Simulation summary

When N substituting for S (N_S) (site 2 of 2) in Pt3S2Se2Te2 (P3m1, trigonal) (1/8 substitution) is calculated with r2SCAN+SOC, the electronic density of states near the Fermi level (within about 0.4 eV) is 0.248 states/eV per atom. When Ga substituting for Al (Ga_Al) (site 1 of 2) in MnAl3 (I4/mmm, tetragonal) (1/27 substitution) is calculated with HISS, the electronic density of states near the Fermi level (within about 0.4 eV) is 0.327 states/eV per atom, the spin polarization around the Fermi energy is -3.88 %, the net magnetic moment of the simulation cell (spin only) is 28.65 μB and the maximum spin magnetic moment on a single atom is 3.781 μB. We ran r2SCAN+SOC on Au substituting for Pd (Au_Pd) (next to 8 Pd and 4 Sc) in LaScPd6 (P4/mmm, tetragonal) (1/24 substitution) and found that its electronic density of states near the Fermi level (within about 0.4 eV) is 0.332 states/eV per atom. We ran SG4 on IrNi2InB (P2/m, monoclinic) and found that its electronic density of states near the Fermi level (within about 0.4 eV) is 0.469 states/eV per atom. We ran r²SCAN on a neutral vacancy on the Ni sublattice (V_Ni) in LaNiSiN (P4/nmm, tetragonal) (periodic cell with 32 atoms) and found that its electronic density of states near the Fermi level (within about 0.4 eV) is 0.407 states/eV per atom. When ordered Ta0.5Nb0.5Au2 (Cmmm, orthorhombic) is calculated with r²SCAN, the electronic density of states near the Fermi level (within about 0.4 eV) is 0.311 states/eV per atom, the polycrystalline shear modulus in the Voigt-Reuss-Hill approximation is 69.08 GPa, the Young's modulus (Voigt–Reuss–Hill average) is 186.1 GPa, the mixing energy relative to NbAu2 and TaAu2 in the P6/mmm structure is -2.876 meV atom⁻¹, the VRH Poisson's ratio is 0.347 and the polycrystalline P-wave velocity is 4.148 km/s. We ran HSE06 on Pb substituting for Sn (Pb_Sn) in Ag2MnSnS4 (I-42m, tetragonal) (1/4 substitution) and found that its electronic density of states near the Fermi level (within about 0.4 eV) is 0.007 states/eV per atom, its net magnetic moment of the simulation cell (spin only) is 20 μB and its maximum spin magnetic moment on a single atom is 4.493 μB. We ran SOGGA11 on VFe2Pt9 (P4/mmm, tetragonal) and found that its electronic density of states near the Fermi level (within about 0.4 eV) is 1.168 states/eV per atom, its spin polarization around the Fermi energy is -21.95 % and its maximum spin magnetic moment on a single atom is 3.301 μB. When La2Au4Al3Si (P-4m2, tetragonal) is calculated with HISS, the electronic density of states near the Fermi level (within about 0.4 eV) is 0.386 states/eV per atom. We ran SG4 on Ca substituting for Sn (Ca_Sn) in ζ′-Au5Sn (1/4 substitution) and found that its electronic density of states near the Fermi level (within about 0.4 eV) is 0.290 states/eV per atom. When Ru2PtNiAl4 (P4mm, tetragonal) is calculated with rev-vdW-DF2, the electronic density of states near the Fermi level (within about 0.4 eV) is 0.438 states/eV per atom. We ran PBEsol on Ta11TiAl3C9 (Cm, monoclinic) (middle dopant–dopant configuration) and found that its electronic density of states near the Fermi level (within about 0.4 eV) is 0.273 states/eV per atom. When A15 V3Pd (Pm-3n) is calculated with PBEsol+SOC, the electronic density of states near the Fermi level (within about 0.4 eV) is 1.351 states/eV per atom. When a neutral vacancy on the Ba sublattice (V_Ba) in BaMg4Pd (Pmma, orthorhombic) (periodic cell with 24 atoms) is calculated with SG4, the electronic density of states near the Fermi level (within about 0.4 eV) is 0.588 states/eV per atom. We ran WC on a neutral Sn-on-Te antisite (Sn_Te) (3-fold site) in SnSTe (R3m, rhombohedral) (periodic cell with 24 atoms) and found that its electronic density of states near the Fermi level (within about 0.4 eV) is 0.391 states/eV per atom. We ran HSE06 on a neutral vacancy on the P sublattice (V_P) in Ba5Al5P (P-6m2, hexagonal) (periodic cell with 44 atoms) and found that its electronic density of states near the Fermi level (within about 0.4 eV) is 0.358 states/eV per atom. We ran HSE12s on a neutral vacancy on the Sc sublattice (V_Sc) in Sc3ZnO (Pm-3m, cubic) (periodic cell with 40 atoms) and found that its electronic density of states near the Fermi level (within about 0.4 eV) is 0.366 states/eV per atom. When As substituting for N (As_N) (site 1 of 2) in hexagonal Cr2N (16.7% As-doped) is calculated with PBEsol, the electronic density of states near the Fermi level (within about 0.4 eV) is 0.973 states/eV per atom. We ran LDA on Zn substituting for As (Zn_As) (next to 6 Zr) in ordered Hf0.5Zr0.5Sb0.5As0.5 (P-3m1, trigonal) (1/8 substitution) and found that its electronic density of states near the Fermi level (within about 0.4 eV) is 0.433 states/eV per atom. When MnP-type PtSi is calculated with HISS, the electronic density of states near the Fermi level (within about 0.4 eV) is 0.176 states/eV per atom. We ran r²SCAN on a neutral vacancy on the Ge sublattice (V_Ge) in Mn5FeGe3 (P6_3/mcm, hexagonal) (periodic cell with 36 atoms) and found that its electronic density of states near the Fermi level (within about 0.4 eV) is 0.589 states/eV per atom, its spin polarization around the Fermi energy is -37.62 %, its net magnetic moment of the simulation cell (spin only) is 78.82 μB and its maximum spin magnetic moment on a single atom is 3.686 μB. We ran rMS-RPBEl on a neutral vacancy on the In sublattice (V_In) in BaPt4In (F-43m, cubic) (periodic cell with 24 atoms) and found that its electronic density of states near the Fermi level (within about 0.4 eV) is 0.438 states/eV per atom. When NbNiGe (Pnma) is calculated with HSE06, the electronic density of states near the Fermi level (within about 0.4 eV) is 0.411 states/eV per atom. We ran HISS on LaTi2Rh2 (I4/mmm, tetragonal) and found that its electronic density of states near the Fermi level (within about 0.4 eV) is 0.743 states/eV per atom. When Co4Pd8NiPt3 (R3m, rhombohedral) is calculated with r²SCAN, the electronic density of states near the Fermi level (within about 0.4 eV) is 0.968 states/eV per atom, the spin polarization around the Fermi energy is -49.66 % and the maximum spin magnetic moment on a single atom is 2.160 μB. We ran r2SCAN+D3(BJ)-ATM on IrIn2O6 (Pnnm) and found that its electronic density of states near the Fermi level (within about 0.4 eV) is 0.529 states/eV per atom. We ran r2SCAN+SOC on a neutral Se vacancy (next to 1 Ta and 2 Zr) in a sheet of HfZrTa2Se8 (36-atom cell) and found that its electronic density of states near the Fermi level (within about 0.4 eV) is 0.295 states/eV per atom. When Si substituting for Ga (Si_Ga) in MgGa (P-6m2, hexagonal) (1/18 substitution) is calculated with HSE06 (remark: doubtful), the electronic density of states near the Fermi level (within about 0.4 eV) is 0.305 states/eV per atom. When Pd substituting for Cu (Pd_Cu) in Pt5Cu2Ga (Pbam, orthorhombic) (1/8 substitution) is calculated with HSE06, the electronic density of states near the Fermi level (within about 0.4 eV) is 0.415 states/eV per atom. When MnCr3Al4B4 (Cm) is calculated with r²SCAN, the electronic density of states near the Fermi level (within about 0.4 eV) is 0.540 states/eV per atom. We ran LDA on Pd substituting for Ir (Pd_Ir) in PuIr3B2 (P6/mmm, hexagonal) (1/18 substitution) and found that its electronic density of states near the Fermi level (within about 0.4 eV) is 1.189 states/eV per atom, its spin polarization around the Fermi energy is 74.14 %, its net magnetic moment of the simulation cell (spin only) is 30 μB and its maximum spin magnetic moment on a single atom is 4.768 μB. We ran r2SCAN+SOC on a neutral vacancy on the Zn sublattice (V_Zn) in TaPd9Zn2 (P4/mmm, tetragonal) (periodic cell with 48 atoms) and found that its electronic density of states near the Fermi level (within about 0.4 eV) is 0.721 states/eV per atom.